Simulation summary

[rev-vdW-DF2] TaWS2Se2 [P3m1], Mo substituting for W, 1 in 4: substitution energy E_sub = -0.3 eV
[DFT (LDA)] cubic mercury telluride [F-43m], substitutional Mn impurity at the Hg site, 1 of 16 replaced: net spin magnetic moment per cell = 4.926 μB, maximum local spin moment = 4.608 μB
[DFT-HSE06] Ta2W3Mo2 [C2/m]: mean density of states in a window of roughly ±0.4 eV centred on EF = 0.392 states/eV per atom
[DFT-PBEsol] Cu7Ag [P-6m2]: average volume per atom = 12 A^3/atom
[optB88-vdW] KNiIrCl6 [P312], neutral K self-interstitial, 27-site supercell: net spin magnetic moment per cell = 5 μB, maximum local spin moment = 1.315 μB
[rMS-RPBEl] ScSiSe3 [R-3], nanosheet, thickness of 2 layers: EA = 4.6 eV
[DFT-HSE06] (101) Nb3Pd2 surface [I4/mmm], 8.3 Å thick layer: mean density of states in a window of roughly ±0.2 eV centred on EF = 0.670 states/eV per atom
[DFT-r2SCAN] NbWRh2Ni4 [Cmmm]: average volume per atom = 13 A^3/atom